First-principles data

r²SCAN+rVV10 gives rhombohedral InSe(0001) on top of tetragonal Ba2ZnN2(101) a work of separation of 0.44 J m-2, a shortest nearest-neighbor distance across the interface of 3.43 Å and an interface dipole barrier of 2.74 eV.